Simulation summary

Q: What does TASK give for an O vacancy with added H near the interface of amorphous HfO2 on amorphous InGaZnO4 (6.3 Å into the amorphous InGaZnO4 from interface 1) (remark: one site in one model; a metastable level in HSE06; the glass itself may hold the carrier; the passivant doesn't stay bonded at the defect; includes a wider rearrangement of the stack; its depth differs with its charge; the same calculation in HSE06 missed its lab check)?
A: The transition level above valence band of amorphous InGaZnO4 (+3/+2) is 2.38 eV and the transition level above valence band of amorphous InGaZnO4 (+2/+1) is 0.95 eV.

Q: What does LDA on r2SCAN+rVV10 geometries give for a short-circuited Ni(001)/PbZr0.5Ti0.5O3(001)/Ni(001) capacitor with a tetragonal P4mm film (16 cation planes thick, ending in (Zr,Ti)O2 below and PbO above, ordered alloy, fcc Ni strained to fit the film, single domain, polarized toward the top interface) (remark: the same calculation in HSE06 missed its lab check)?
A: The electron barrier (interface that the polarization points away from) is 1.25 eV, the electron barrier (interface that the polarization points toward) is 0.82 eV, the hole barrier (interface that the polarization points away from) is 1.09 eV and the hole barrier (interface that the polarization points toward) is 1.52 eV.

Task: estimate the harmonic transition-state theory on r2SCAN+rVV10//rev-vdW-DF2 result for Rh(Me-amd)(CO)2* → Rh(CH3NC(CH3)NCH2)(CO)2* + H* on Rh(111) with 5.1 C2H5 nm⁻² preadsorbed (1.57 nm² cell, Me-amd: N,N'-dimethylacetamidinate) (remark: the same calculation in rev-vdW-DF2 missed its lab check on clean surfaces' barriers; a ligand is bound by another atom than usual; the slab's lower magnetic state isn't used; may be too fast, as any rise to the separated fragments isn't counted).
Answer: log10 of the forward rate constant in s⁻¹ (200 °C) 3.1, log10 of the forward rate constant in s⁻¹ (300 °C) 4.8 and log10 of the forward rate constant in s⁻¹ (400 °C) 6.0

Task: estimate the ωB97M-V/C-PCM//B3LYP-D4 result for the aqueous cleavage of the Zr-O bond of Zr(OH)3-OZr(OH)3 (a cluster model of ZrO2) by water (no further explicit waters, etchant at 1 mol/L, hydrolysis) (remark: this method missed its lab check; includes the metal's uptake of water; the metal may hold too few waters; forms with a further bridge, which can be much lower, were left out).
Answer: Gibbs energy of the reactant complex relative to the separated reactants (25 °C) -31.9 kJ/mol, Gibbs energy of the transition state relative to the separated reactants (Zr-O breaks, 25 °C) 32.3 kJ/mol and Gibbs energy of the product complex relative to the separated reactants (25 °C) 40.8 kJ/mol